DFT results

Si(NH2)(OH)2-OSiH3 + HF2⁻ reaction in water (Si–O cleavage, silicon oxynitride cluster model), 3 further explicit waters, etchant at 1 mol/L, a second alternative to the lowest path found, associative path
functional: PBE0-D3(BJ)/SMD//B3LYP-D4
remark: this method missed its lab check
Gibbs energy barrier at 25 °C (largest rise from the reactants or any minimum reached first): 73.5 kJ/mol

m-ZrO2(-111) hydroxylated with 4.5 bridging OH nm⁻², reaction [C2H3O2]* + MoO2Cl2 → Cl* + [C2H3O2]MoO2Cl* at a full inhibitor layer of acetic acid (bound by AcOH + OH* → C2H3O2* + H2O; 4.5 per nm²), less one molecule per cell,, 1.33 nm² cell
functional: ωB97M-V//r²SCAN+rVV10
remark: not checked against measurements; in the adsorbed product the ligand only bridges to the surface
reaction energy (from the separated reactants to the adsorbed products): -0.75 eV